Simulation summary

According to HSE06, Ga_C in 4H-SiC (4H polytype, hexagonal (h) C site, neutral, 1 unpaired electron) (remark: rough, as its electronic state depends on the k-points; one k-point may split these falsely by several percent) has a Ga self-force constant along the softest principal axis of 16.3 eV/Å², a middle eigenvalue of the on-site force-constant matrix of Ga of 22.7 eV/Å² and a maximum principal value of the onsite force-constant tensor Φii of the gallium atom of 24.8 eV/Å².